Simulation summary

formula & case & method & remark & activation barrier (from the adsorbed state) [eV] & transition-state energy (relative to the separated reactants) [eV] & reverse barrier (from the adsorbed products) [eV] \\
\hline
(110) surface of silicon with every outermost atom terminated by a single hydrogen atom & etch step (*Si)(*SiH)2SiH + HF(g) + H2O(g) → (*Si)(*SiH)2SiF + H2(g) + H2O(g) (HF replacing H, with H2O as the proton's relay), lateral cell size: 1.25 nm² & HSE06-D3(BJ)//r2SCAN+rVV10 with a CCSD(T) cluster correction & r2SCAN+rVV10 missed its lab check on barriers & 1.59 & 1.01 & 2.19 \\